| Formula | Symmetry | System | Method | Remark | Formation energy [eV per atom] | lab value |
|---|---|---|---|---|---|---|
| cubic perovskite RbMnF3 | - | - | GGA-PBEsol | - | -2.5 | - |
| tetragonal Ga4SbAs2P | No. 111 | - | GGA-PBEsol | - | -0.3 | - |
| orthorhombic Ni2InBi | No. 71 | - | GGA-PBEsol | doubtful | 0.2 | - |
| cubic GaPt7 | No. 225 | - | MACE-MPA-0 (machine-learned potential) | - | -0.2 | - |
| Ba2NiOF5 | C2/c | - | PBE+U | - | -3.2 | - |
| tetragonal ScSi2NbO8 | No. 119 | - | GGA-PBEsol | - | -3.0 | - |
| monoclinic W2Ta2GeSi7 | No. 6 | - | GGA-PBE | - | -0.3 | - |
| rhombohedral Hf3Si4C3Ge4 | No. 160 | - | r2SCAN+rVV10 | - | 0.2 | - |
| orthorhombic LiVSiO4 | No. 63 | - | PBE+U | - | -2.8 | - |
| hexagonal ZnReN2 | No. 194 | - | GGA-PBEsol | - | 0.0 | - |
| orthorhombic Ni2Ge | No. 62 | - | GGA-PBE | - | -0.3 | formation enthalpy -110.1 kJ/mol |
| monoclinic Sc3BN4 | No. 11 | - | GGA-PBEsol | - | -1.5 | - |
| cubic SnSi3Ge4 | No. 215 | - | r2SCAN+rVV10 | - | 0.1 | - |
| orthorhombic Sn3SiC4 | No. 38 | ordered variant in Imm2 | vdW-DF-cx | doubtful: it includes the strain energy of another functional's geometry | 0.6 | - |
| orthorhombic Na2O | No. 62 | - | revPBE+D3 | - | -1.3 | Na2O (α, cubic): formation enthalpy -418 kJ/mol (298 K) |
| orthorhombic AlBNAs | No. 25 | - | revTPSS | doubtful: it includes the strain energy of another functional's geometry | -0.2 | - |
| rhombohedral TiZr2Ge | No. 166 | - | SevenNet-l3i5 (machine-learned potential) | not the ground state | -0.3 | - |
| hexagonal PbZnSe2 | No. 187 | - | r²SCAN | doubtful: it includes the strain energy of another functional's geometry | -0.5 | - |
| Al2Co | P-3m1 | - | GGA-PBEsol | - | -0.3 | - |
| WZrS2Te2 | P-6m2 | - | DFT-LDA | doubtful: it includes the strain energy of another functional's geometry | -0.8 | - |
| Zr5Al2C3 | R-3m | - | optB88-vdW | doubtful: it includes the strain energy of another functional's geometry | -0.8 | - |
| NaLaBi | I4/mmm | - | MACE-MPA-0 (machine-learned potential) | - | -0.5 | - |
| trigonal Sr2GeMnO6 | No. 164 | - | BLYP | not the ground state; doubtful: it includes the strain energy of another functional's geometry | -2.2 | - |
| monoclinic TiTaSi4 | No. 11 | P21/m atomic arrangement with 67% mixed pairs | vdW-DF-C09 | doubtful: it includes the strain energy of another functional's geometry | -0.5 | - |
| tetragonal HoNi4As2 | No. 136 | - | GGA-PBE | - | -0.6 | - |
| BaSrAsI | R3m | - | GGA-PBE | - | -1.7 | - |
| trigonal CsLi3S2 | No. 164 | - | r²SCAN | - | -1.2 | - |
| Mn2PCl | Cm | - | r²SCAN | doubtful: it includes the strain energy of another functional's geometry | -0.8 | - |
| hexagonal TiZrN2 | No. 187 | - | r2SCAN+SOC | - | -1.8 | - |
| filled skutterudite LaFe4As12 | Im-3 | - | GGA-PBE | - | -0.4 | - |
| tetragonal Cu2YGaS4 | No. 82 | - | SevenNet-l3i5 (machine-learned potential) | - | -0.9 | - |
| tetragonal Ruddlesden-Popper Sr3Hf2O7 | No. 139 | - | r²SCAN | doubtful: it includes the strain energy of another functional's geometry | -3.6 | - |